## U2N2Se(01-11) surface in P-3m1, trigonal, N-terminated, with U beneath
DFT (r2SCAN) results
m_loc of the uppermost U sites: 1.53 μ_B

## Ru2Ba5O10(10-10) surface in P63/mmc, hexagonal, terminated by a half layer of Ba4O2, with 2 O beneath
DFT (r2SCAN) results
m_loc of the uppermost Ru sites: 1.40 μ_B

## NpP4S12(101) surface in I41/a, tetragonal, terminated by 2 S, with S and P beneath
DFT (r2SCAN) results
m_loc of the uppermost Np sites: 2.96 μ_B

## Cr3C2 in Pnma, (100) surface, ending in Cr over C
DFT (r2SCAN) results
m_loc of the uppermost Cr sites: 2.64 μ_B